LAK with a full core hole on r2SCAN geometries gives an O atom (of a hydroxyl; neighbours Ga at 1.88 Å (which has 4 O), Zn at 2.17 Å (4 O); H at 0.972 Å; 0.97 Å from the defect) at interstitial H (charge +1; as a hydroxyl; nearest metals Ga at 2.4 Å, Zn at 2.7 Å, Zn at 2.9 Å, Zn at 2.9 Å and Ga at 3.1 Å) in a-InGaZnO$_{4}$ at a low density of 5.24 g/cm³ (spectrum broadened by 1 eV, photon energies calibrated using the experimental ZnO peak) (remark: such values missed their lab check; a learned potential made the glass) an onset of the O K-edge absorption (where the cross-section reaches 0.25 Mb) of 533.43 eV, a centroid of the O K-edge absorption (over 528 to 548 eV) of 539.13 eV and a peak energy of the O K-edge absorption (the only peak) of 536.7 eV.